Formula  Space group  Case  Method  Remark  Result
N vacancy in a TiN(111)–a-HfO2–TiN(111) sandwich containing 5.2 surplus O atoms per nm²  -  1.1 Å into the electrode, measured from interface 1, bonded to 6×Ti, 8.6×10¹³/cm²  LAK  one site in one model; includes a wider rearrangement of the stack; the oxide holds a little charge at the Fermi level; only its sign was checked against measurements  ΔΦ_e, positive for increasing effective work function -0.02 eV
substrate-free Hf0.5Zr0.5O2 film with a thickness of 8 cation layers, cut parallel to the (101) plane of the polar Pca21 crystal  -  polar axis: c, cation order: alternating Hf/Zr planes, biaxial strain: +3%, adsorbates: none  r2SCAN+rVV10  not checked against measurements; it may have no barrier to the lower form; only metastable; the k-mesh can miss a band edge  E_ea relative to the bulk conduction-band edge (positively polarised face) 1.43 eV; E_vac − E_CBM(bulk) at the negative polar face 2.51 eV
single W-for-Co substitution 4.3 Å under the mixed Co–Si termination of CoSi(100)  -  -  r2SCAN+rVV10 on rescaled rev-vdW-DF2 geometries  the same calculation in rev-vdW-DF2 missed its lab check on pure metals; the slab may have a lower magnetic state; the clean slab may be magnetic  W_Co defect formation energy (μ_W from solid W, μ_Co from ferromagnetic bulk Co) 2.55 eV
cubic TaN (tantalum(III) nitride)  Fm-3m  stretched along [110], otherwise unconstrained  r²SCAN  in r2SCAN the structure is unstable, or nearly so, even before it's strained  true tensile stress at 1% strain 1.62 GPa; true tensile stress at 2.5% strain 4.47 GPa; true tensile stress at 5% strain 7.98 GPa; true tensile stress at 6.2% strain 9.40 GPa; true tensile stress at 6.9% strain 9.50 GPa; true tensile stress at 7.2% strain 9.33 GPa